DFT results

orthorhombic ScMnFeCoC (#47) was studied in r2SCAN (remark: doubtful), where its orbital moment of the most magnetic element equals 0.033 μB and its energy of mixing from ScMnCo2C and ScMnFe2C in the P4/mmm structure equals 19.12 meV/atom. β-Co was studied in PBEsol, where its orbital moment of the most magnetic element equals 0.067 μB. Within r2SCAN+rVV10, a two-dimensional structure of trigonal Fe₂Te (#164) (2L) (remark: doubtful) is found to have an orbital moment of the most magnetic element of 0.071 μB. Within r2SCAN+rVV10, the (001) tetragonal NiAu surface (#129) (film thickness 13.9 Å) (remark: doubtful) is found to have an orbital moment of the most magnetic element of 0.067 μB. cubic V₃CrPt₁₂ (#229) was studied in r2SCAN, where its orbital moment of the most magnetic element equals 0.072 μB, its energy of mixing from VPt3 and CrPt3 in the Pm-3m structure equals -11.58 meV/atom, its Poisson's ratio (Hill average) equals 0.300, its longitudinal speed of sound in a polycrystal equals 4.743 km/s, its transverse speed of sound in a polycrystal equals 2.536 km/s and its elastic Debye temperature equals 343.6 K. Within PBEsol, rock salt CrN (#225) (remark: not the ground state) is found to have an orbital moment of the most magnetic element of -0.035 μB. tetragonal Ba₂CoN₂ (#139) was studied in r2SCAN (remark: doubtful), where its orbital moment of the most magnetic element equals 0.107 μB. Within r2SCAN, orthorhombic MnGe₂ (#69) (remark: doubtful) is found to have an orbital moment of the most magnetic element of 0.013 μB. The (111) surface of Fe3As (Pm-3m) (8.3 Å film) was studied in r2SCAN+rVV10 (remark: doubtful), where its orbital moment of the most magnetic element equals 0.046 μB. hexagonal Sc₃Hf₃MnTeSe (#174) was studied in r2SCAN+rVV10 (remark: doubtful), where its orbital moment of the most magnetic element equals -0.037 μB and its energy of mixing from Sc3Hf3MnTe2 and Sc3Hf3MnSe2 in the P-62m structure equals -8.339 meV/atom. Within r2SCAN, Mn5Ge3 (Im-3m) (remark: doubtful) is found to have an orbital moment of the most magnetic element of 0.016 μB.